We ran r²SCAN on a Si vacancy near the interface of HfO2/SiO2 on Si(110) (0.6 Å into the Si from interface 4, the lower (110) face of Si against SiO2, at a site bonded to 1 O + 3 Si) (remark: one site in one model; shallow levels aren't counted; the defect moves or rebonds away from this site; includes a wider rearrangement of the stack) and found that its single stable charge state over the full range of E_F in the Si gap is 0.00 e.

We ran HISS on interstitial oxygen near the interface between Si4O5N2 and Si(001) (0.5 Å into the amorphous Si4O5N2 from interface 1, bonded to 2 Si at charge 0) (remark: one site in one model; shallow levels aren't counted; the defect moves or rebonds away from this site) and found that its single stable charge state over the full range of E_F in the Si gap is 0.00 e.

When N replacing one Si atom near the interface of the Si3N4/Si(001) stack after H addition (at a depth of 2.1 Å in the Si from interface 1) is calculated with r²SCAN (remark: one site in one model; shallow levels aren't counted; includes a wider rearrangement of the stack), the single stable charge state over the full range of E_F in the Si gap is 0.00 e.

When the P_Si point defect near the Si2N2O/Si(001) interface (at a depth of 3.5 Å in the Si from interface 1) is calculated with HISS (remark: one site in one model; shallow levels aren't counted; includes a wider rearrangement of the stack), the single stable charge state over the full range of E_F in the Si gap is 1 e.